compound  space group  case  theory  density of states within about 0.2 eV of the Fermi level [states/eV per atom]
V₅Mo  Cmmm  (1 0 0)-oriented surface, 6.3 Å thick  PBEsol  1.498